single Cu atom on freestanding 1H-MoS₂ monolayer with an S divacancy formed by removing the top and bottom S atoms of one column / HSE06+rVV10 on r2SCAN+rVV10 geometries (remark: not checked against measurements) / out-of-plane migration barrier through the layer from the landing site 3.31 eV